First-principles data

atomic H adsorbed on Co(0001) | rev-vdW-DF2 | smallest bond length between H of the adsorbate and Co of the surface 1.74 Å